DFT results

1. SrLiBO3 [No. 14]: HSEsol calculated least direct gap 6.49 eV